compound; space group; case; functional; remark; result
ordered Ta0.5Nb0.5W2; P-3m1; Pb_Ta, site fraction 1/6; hybrid DFT (HSE06); -; substitution energy 2.9 eV
Rh3NiGa2(11-20) surface; P-3m1; 6.3 Å thick film; DFT (r2SCAN); -; "average nearest-neighbor distance 2.517 Å; z_max − z_min of the slab's atomic positions 4.323 Å; shortest interatomic contact 2.480 Å"
hexagonal Mn3Ge; P6_3/mmc; -; SevenNet-0 (machine-learned potential); -; mean atomic volume 12 A^3/atom
NaTmS2(11-20) surface; R-3m; 3.9 Å thick film; DFT (PBEsol); -; specific surface energy 0.7 J m⁻²
Pb5Se2Te3; Fmmm; -; DFT (r2SCAN); -; "lattice parameter along the a axis 6.407 Å; lattice parameter b 6.422 Å; c 31.89 Å"
ordered GaP0.625As0.375; R3m; V_P[0] (site 4 of 5), 48 atoms per supercell; DFT (LDA); -; computed occupied-unoccupied gap 0.000 eV
CrAu8Ag2(001) surface; P-1; 7.6 Å thick film; PET-OMat-S (machine-learned potential); not the ground state; specific surface energy 0.9 J m⁻²
CaCu2O3; Pmmn; La_Ca, site fraction 1/8; TM; -; DOS within ~0.4 eV of EF 0.314 states/eV per atom